Computed values

ordered Hf0.5Zr0.5O2 (Pc, no. 7), Mg-vacancy pair (MgHf–VO), polar orthorhombic phase, Hf and Zr in alternate (001) planes, charge +1, spin 1/2, on the O site with 2 Hf and 1 Zr at a mean 2.11 Å, about C1 symmetry, nucleus: Hf with 7 O at 2.03 to 2.28 Å, 3.16 Å from the atom with the most spin
functional: DFT-HSE06
remark: this charge is never the stable one; the isotropic part lacks core polarization
smallest-magnitude principal value of the ¹⁷⁷Hf hyperfine tensor: -1.08 MHz
intermediate-magnitude principal value of the ¹⁷⁷Hf hyperfine tensor: -1.41 MHz
¹⁷⁷Hf HFC principal value Aii (greatest in magnitude): -1.43 MHz

m-HfO2, N-Sn pair (NO–SnHf), charge 0, spin 1/2, on the O site with 3 Hf at a mean 2.08 Å, about C1 symmetry, nucleus: Hf with 6 O at 2.04 to 2.25 Å and 1 N at 2.19 Å, 2.19 Å from the atom with the most spin
functional: DFT-HSE06
remark: this charge is never the stable one; the isotropic part lacks core polarization
smallest-magnitude principal value of the ¹⁷⁷Hf hyperfine tensor: -21.4 MHz
intermediate-magnitude principal value of the ¹⁷⁷Hf hyperfine tensor: -21.6 MHz
¹⁷⁷Hf HFC principal value Aii (greatest in magnitude): -23.8 MHz